Computed values

## Cd3AlGa2Sb3Te3 (space group No. 8)
HSE06 hybrid DFT results
ΔHf: -0.4 eV/atom

## Hg3Al3S3IBr2 (space group No. 157)
optB88-vdW results
ΔHf: -1.0 eV/atom

## CdHg2Se2Te (space group No. 44)
DFT (PBEsol) results
ΔHf: -0.3 eV/atom

## CdCo3Al2 (space group No. 123)
HSE06 hybrid DFT results
remark: doubtful: it includes the strain energy of another functional's geometry
ΔHf: -0.1 eV/atom

## TiMo2 (space group No. 227)
MACE-MPA-0 (machine-learned potential) results
ΔHf: 0.0 eV/atom

## InAsO3 (space group No. 160)
DFT (PBEsol) results
ΔHf: -1.4 eV/atom

## MgLaAgIn (space group No. 216)
BEEF-vdW results
ΔHf: -0.4 eV/atom

## TiMo2Se6 (space group No. 156)
r2SCAN meta-GGA results
remark: doubtful: it includes the strain energy of another functional's geometry
ΔHf: -0.9 eV/atom

## La4Hg3Ga (space group No. 166)
HSE06 hybrid DFT results
ΔHf: -0.6 eV/atom

## HfTa2N (space group No. 129)
PET-OMat-S (machine-learned potential) results
ΔHf: -0.9 eV/atom

## Ga2B2AsSb3 (space group No. 160)
DFT-LDA results
remark: doubtful: it includes the strain energy of another functional's geometry
ΔHf: 0.2 eV/atom

## Cu2TeBr6 (space group No. 148)
optPBE-vdW results
ΔHf: -0.6 eV/atom

## CsBrCl2 (space group R-3m)
RPA@r²SCAN results
remark: doubtful: it includes the strain energy of another functional's geometry
ΔHf: -1.3 eV/atom

## LiFeBr4 (space group Cmmm)
HSE06 hybrid DFT results
ΔHf: -1.1 eV/atom

## MgSc2Zr (space group P4/mmm)
r2SCAN meta-GGA results
ΔHf: -0.1 eV/atom

## SnB2O3Br2 (space group P31m)
SevenNet-l3i5 (machine-learned potential) results
remark: doubtful: it includes the strain energy of another functional's geometry
ΔHf: -1.4 eV/atom

## SrAu2In (space group No. 166)
SCAN results
ΔHf: -0.7 eV/atom

## CsAgSn2O3 (space group No. 5)
MACE-MPA-0 (machine-learned potential) results
ΔHf: -1.1 eV/atom

## LaRu2Sb2 (space group No. 139)
HSE06 hybrid DFT results
ΔHf: -0.7 eV/atom

## HfTaCu (space group No. 129)
DFT (PBEsol) results
ΔHf: -0.1 eV/atom

## PbCd5Se6 (space group No. 12)
r2SCAN meta-GGA results
ΔHf: -0.7 eV/atom

## HfZr2MoN4 (space group No. 187)
r2SCAN meta-GGA results
ΔHf: -1.4 eV/atom

## RuB (ruthenium monoboride) (space group No. 194)
RPA@r²SCAN results
ΔHf: -0.2 eV/atom

## Zn2InAl2 (space group No. 139)
MS-B86bl results
ΔHf: 0.1 eV/atom

## NbV3Ni8 (space group No. 71)
rVV10 results
remark: doubtful: it includes the strain energy of another functional's geometry
ΔHf: -0.2 eV/atom

## Zr2TaNbO8F2 (space group P2)
DFT-LDA results
remark: doubtful: it includes the strain energy of another functional's geometry
ΔHf: -3.5 eV/atom

## BaAgAuF6 (space group No. 5)
vdW-DF3-opt1 results
ΔHf: -2.0 eV/atom

## La2NiGa (space group No. 123)
MACE-MPA-0 (machine-learned potential) results
ΔHf: -0.4 eV/atom

## SnSi5 (space group I-4m2)
DFT-LDA results
remark: doubtful: it includes the strain energy of another functional's geometry
ΔHf: 0.1 eV/atom

## CdZn2SeTe2 (space group No. 3)
HSE06 hybrid DFT results
ΔHf: -0.5 eV/atom

## CaMnC2O6 (space group R-3)
r2SCAN meta-GGA results
ΔHf: -2.1 eV/atom

## Mg2La2Cu2Si3Ge (space group No. 5)
vdW-DF2 results
ΔHf: -0.4 eV/atom